{"formula": "surface reaction cyclo[C(CHCH2)CCCHCH](ads) → cyclo[C(CHCH)CCCHCH](ads) + H(ads) on Ru(10-15)", "xc": "RPBE//rev-vdW-DF2", "ETS − EIS, with the adsorbed reactant as initial state [eV]": 1.00}
{"formula": "surface reaction HF(ads) → F(ads) + H(ads) on Mo(321)", "xc": "optB88-vdW//rev-vdW-DF2", "remark": "the same calculation in rev-vdW-DF2 missed its lab check", "ETS − EIS, with the adsorbed reactant as initial state [eV]": 0.12, "apparent activation barrier, referenced to the gas-phase reactant [eV]": -0.44}
{"formula": "RhCl(PF3)2* decomposition to RhCl(PF3)* + PF3* on an Si-terminated MnP-type RhSi(011) slab with axes labelled so that b < a < c", "xc": "optB88-vdW//rev-vdW-DF2", "remark": "the same calculation in rev-vdW-DF2 missed its lab check; it probably has a faster way to split", "ETS − EIS, with the adsorbed reactant as initial state [eV]": 0.77, "apparent activation barrier, referenced to the gas-phase reactant [eV]": -3.11}
{"formula": "formation of adsorbed Cp and SiH3 from adsorbed cyclo[CH(SiH3)CHCHCHCH] on silicon-terminated hexagonal MoSi2(10-11)", "xc": "r2SCAN+rVV10//rev-vdW-DF2", "remark": "the same calculation in rev-vdW-DF2 missed its lab check; the surface itself rearranges", "ETS − EIS, with the adsorbed reactant as initial state [eV]": 1.58, "apparent activation barrier, referenced to the gas-phase reactant [eV]": 0.22}
{"formula": "cyclo[CH(SiCl)CHCHCHCH]* → cyclo[CH(Si)CHCHCHCH]* + Cl* on the Si-terminated (10-12) surface of TaSi2", "xc": "optB88-vdW//rev-vdW-DF2", "remark": "the same calculation in rev-vdW-DF2 missed its lab check", "ETS − EIS, with the adsorbed reactant as initial state [eV]": 0.44}
{"formula": "decomposition SiF2N(CH3)2* → SiFN(CH3)2* + F* over Ni-terminated δ-Ni2Si(100), indexed with b < a < c", "xc": "RPBE//rev-vdW-DF2", "ETS − EIS, with the adsorbed reactant as initial state [eV]": 1.20}
{"formula": "splitting of adsorbed CH3NCH2 into adsorbed CH3NCH and one hydrogen adatom on the nitrogen-terminated (10-11) plane of epsilon-phase TaN", "xc": "r2SCAN+rVV10//rev-vdW-DF2", "remark": "the same calculation in rev-vdW-DF2 missed its lab check", "ETS − EIS, with the adsorbed reactant as initial state [eV]": 0.53, "apparent activation barrier, referenced to the gas-phase reactant [eV]": -3.05}
{"formula": "splitting of surface-bound BO into adsorbed boron and oxygen atoms on Al/Sc-terminated Al3Sc(111)", "xc": "rev-vdW-DF2", "remark": "this method missed its lab check; the saddle has no imaginary mode on a rigid slab; the surface itself rearranges", "ETS − EIS, with the adsorbed reactant as initial state [eV]": 0.53}
{"formula": "decomposition of adsorbed Mo(NH3)F4 to adsorbed MoF4 and NH3 over the Mo/N-terminated (001) surface of β-Mo2N", "xc": "rev-vdW-DF2", "remark": "this method missed its lab check; the barrier may be too low, as DFT didn't follow the whole path", "ETS − EIS, with the adsorbed reactant as initial state [eV]": 0.97}
{"formula": "surface reaction CH3CH2C_ads → CH3CHC_ads + H_ads on CoSi(100), Co/Si termination", "xc": "rev-vdW-DF2", "remark": "this method missed its lab check", "ETS − EIS, with the adsorbed reactant as initial state [eV]": 0.73}
{"formula": "reaction CO* → C* + O* on Al/Ni-terminated NiAl(110) precovered with 8.5 CO per nm²", "case": "0.94 nm² of surface per periodic cell", "xc": "optB88-vdW//rev-vdW-DF2", "remark": "the same calculation in rev-vdW-DF2 missed its lab check on clean surfaces' barriers; the barrier may be too high, as the path starts above the reactants' lowest state; the saddle has no imaginary mode on a rigid slab; the surface itself rearranges; the saddle is mainly another motion than the bond's breaking", "ETS − EIS, with the adsorbed reactant as initial state [eV]": 1.73, "apparent activation barrier, referenced to the gas-phase reactant [eV]": 1.35, "transition-state energy relative to that on the clean surface, both referenced to the gas phase [eV]": 1.05}
{"formula": "the reaction CH2NH* → CH2N* + H* on Al-terminated Al3Ta(110)", "xc": "optB88-vdW//rev-vdW-DF2", "remark": "the same calculation in rev-vdW-DF2 missed its lab check", "ETS − EIS, with the adsorbed reactant as initial state [eV]": 1.30, "apparent activation barrier, referenced to the gas-phase reactant [eV]": -0.28}